Calculated properties

## a single Au adatom on W(110) under 3% of biaxial compression
RPBE results
remark: not checked against measurements
minimum activation energy for surface diffusion by hopping: 0.191 eV